Simulation summary

Q: What does LAK on r2SCAN geometries give for an O atom (bonded to 1 In and 3 Zn at 1.96 to 2.20 Å) in amorphous ternary oxide containing indium and zinc in a mole ratio of 1 to 5 (pristine structure from quench run 2) (remark: such values missed their lab check; a learned potential made the glass)?
A: The electric quadrupole coupling constant C_Q of the O-17 nucleus is -1.87 MHz.

Task: estimate the optB88-vdW//r2SCAN+rVV10 result for the reaction MoCl5 → MoCl4* + Cl* on bare (110) face of molybdenum (supercell area of 1.12 nm²) (remark: not checked against measurements).
Answer: reaction energy before product desorption, relative to the separated reactants -6.85 eV

Task: estimate the CCSD(T)//ωB97X-D3(BJ) result for the gas-phase dissociative electron attachment e⁻ + dmamp → (CH3)2NCH2C(O)CH3 + CH3⁻ (parent molecule: 1-dimethylamino-2-methyl-2-propoxyl radical) (remark: not checked against measurements).
Answer: 0 K thermochemical threshold energy 0.05 eV

Task: estimate the CCSD(T)//ωB97X-D3(BJ) result for the dissociative (e,2e) ionization of gas-phase GaCl(PH3) to PH3⁺ and neutral GaCl (remark: not checked against measurements).
Answer: 0 K thermochemical threshold energy 9.92 eV

Q: What does optB88-vdW//rev-vdW-DF2 give for CH2OH* -> HCHO* + H* on PtSi(011) with Si termination, in the b < a < c setting (remark: not checked against measurements)?
A: The ΔE_rxn (species adsorbed separately) is -0.87 eV.

Q: What does r2SCAN+rVV10 give for BuSH adsorbed on Ru(0001), with a full layer of H in fcc hollows (intact molecule, surface coverage 0.99 nm^-2) (remark: not checked against measurements)?
A: The energy of adsorption, negative when adsorption is favorable is -0.65 eV.

Task: estimate the binary-encounter-Bethe (BEB) theory on Hartree-Fock orbitals with an ωB97M-V threshold result for gaseous Sn(acac)2 (name: bis(acetylacetonato)tin) (remark: not checked against measurements).
Answer: total cross section for ionization by electron impact at 70 eV 30.5 Å², total cross section for ionization by electron impact at 100 eV 30.3 Å², total cross section for ionization by electron impact at 200 eV 24.7 Å², total cross section for ionization by electron impact at 500 eV 14.8 Å² and total cross section for ionization by electron impact at 1000 eV 9.03 Å²

Task: estimate the CCSD(T)//ωB97X-D3(BJ) result for the gas-phase ion-pair formation e⁻ + BCl(NEtMe) → B(NEtMe)⁺ + Cl⁻ + e⁻ (remark: not checked against measurements).
Answer: 0 K thermochemical threshold energy 8.27 eV

Task: estimate the LDA result for Nb-doped antipolar o-Hf0.5Zr0.5O2 (Pbca) with 12.5% Nb and 3.12% compensating vacancies, both as fractions of the cation sites (fully relaxed, single Zr14Hf13Nb4O64 SQS) (remark: not checked against measurements).
Answer: total energy difference with respect to the polar Pca2_1 polymorph -12.2 meV per formula unit

Task: estimate the ωB97M-V with measured sublimation enthalpies result for the reaction Rh(acac)(cod)(g) + 23/4 HCHO(g) → Rh(s) + 27/4 CH2CO(g) + CO(g) + 17/4 CH4(g) (acac: acetylacetonate, cod: 1,5-cyclooctadiene) (remark: this method missed its lab check).
Answer: heat of reaction at 298 K (ΔH) 0.73 eV

Q: What does ωB97M-V/SMD//B3LYP-D4 give for the aqueous reaction of the F⁻ ion with SiF3-OB(OH)2 (a cluster representing borosilicate glass) that breaks the Si-O bond (with 3 extra explicit water molecules and 1 M etchant, via an associative route) (remark: this method missed its lab check)?
A: The Δ‡G at 25 °C (greatest increase from the reactants or any preceding local minimum) is 38.0 kJ mol⁻¹ and the base-10 logarithm of the per-bond Eyring rate in s⁻¹ at 25 °C and an etchant concentration of 1 mol L⁻¹ is 6.1.

Q: What does scalar-relativistic MP2 give for a pair of neutral Cd and Bi atoms in vacuum (classical trajectories on the repulsive branch of the lowest potential curve found, at the stated c.m. energy) (remark: not checked against measurements)?
A: The momentum-transfer cross section at 100 eV is 5.87 Å² and the momentum-transfer cross section at 300 eV is 3.91 Å².

Task: estimate the LAK result for W2N (tungsten nitride) in I4_1/amd (cell and coordinates from the r²SCAN meta-GGA) (remark: the lattice has imaginary phonons at 295 K in one or more functionals).
Answer: ρλ along the a axis at constant λ 8.28 ×10⁻¹⁶ Ω m², resistivity–mean free path product for transport along c, constant-λ approximation 10.7 ×10⁻¹⁶ Ω m² and resistivity × mean free path (constant MFP, based on direction-averaged conductivity) 8.96 ×10⁻¹⁶ Ω m²

Task: estimate the HSE06 on r2SCAN geometries result for a Zn atom (bonded to 4 O; 3.51 Å from the defect) at an O vacancy (charge +2; the missing O was bonded to 3 In and 1 Zn; nearest metals In at 2.2 Å, In at 2.4 Å, In at 2.8 Å, In at 3.3 Å and Zn at 3.5 Å) in low-density a-InGaZnO4 model with ρ = 5.53 g·cm⁻³ (remark: such values missed their lab check; a learned potential made the glass; includes a lasting rearrangement of the glass).
Answer: C_Q(⁶⁷Zn) 30.3 MHz

Q: What does r2SCAN-D4//ωB97X-D3(BJ) give for gaseous RuI (name: ruthenium monoiodide) (remark: not checked against measurements; not a one-electron transition, so may not be a spectrum's first strong band; probably a little low, as the bonds to iodine come out too short)?
A: The vertical detachment energy (VDE) of the anion is 1.72 eV.

Q: What does B2GP-PLYP-D3(BJ)//ωB97X-D3(BJ) give for the gas-phase DEA channel HOCH2CH2OH + e⁻ → CH2CH2OH⁻ + OH (parent molecule: ethylene glycol) (remark: not checked against measurements)?
A: The 0 K thermochemical threshold energy is 3.39 eV.